First-principles data

Within r2SCAN+rVV10, the rubidium silver tin telluride RbAgSnTe3 (P21/m) is found to have a calculated band-gap energy (incl. SOC) of 0.00 eV.
Within HSE06, PbTe2 (I4/mcm) is found to have a calculated band-gap energy (incl. SOC) of 0.00 eV.
intermetallic Mg8Ir2Pd (Immm) was studied in r2SCAN, where its calculated band-gap energy (incl. SOC) equals 0.00 eV.
the palladium indium telluride PdInTe (F-43m) was studied in r2SCAN, where its calculated band-gap energy (incl. SOC) equals 0.00 eV.
the strontium platinum bismuth antimonide Sr2Pt4Bi3Sb (P-4m2) was studied in r2SCAN+rVV10, where its calculated band-gap energy (incl. SOC) equals 0.00 eV.
Tl4SmY3S8 (R-3m) was studied in HSE06 (remark: 4f levels left out), where its calculated band-gap energy (incl. SOC) equals 1.92 eV.
Within r2SCAN, HfGeS (I4/mmm) is found to have a calculated band-gap energy (incl. SOC) of 0.00 eV.
the palladium platinum bismuth antimonide PdPt7Bi2Sb2 (I4/mmm) was studied in r2SCAN, where its calculated band-gap energy (incl. SOC) equals 0.00 eV.